Calculated properties

compound  symmetry  case  method  remark  result
ZrCu2Ga  Fm-3m, cubic  (110)-oriented surface, slab thickness = 6.5 Å  HSE  doubtful: it includes the strain energy of another functional's geometry  surface formation energy 1.71 J/m²
SrLa5In4  P4/mmm, tetragonal  (110)-oriented surface, slab thickness = 8.3 Å  HSE  doubtful: it includes the strain energy of another functional's geometry  surface formation energy 0.73 J/m²
FeNi2  I41/amd, tetragonal  (001)-oriented surface, slab thickness = 10.5 Å  r²SCAN  -  work function φ 4.73 eV
TiMo  Pmmn, orthorhombic  (010)-oriented surface, slab thickness = 4.4 Å  BLYP  -  computed E_gap 0.00 eV